First-principles data

Calculations on a Sb-on-Zr substitution in Se2Te2WZr [P3m1, #156] (1 in 4) with r2SCAN+rVV10 (remark: doubtful: it includes the strain energy of another functional's geometry) yield a substitution energy of 3.82 eV.

With DFT-LDA, we obtain for GeSi3Sn [R3m, #160] a density of states within about 0.4 eV of the Fermi level of 0.054 states/eV per atom.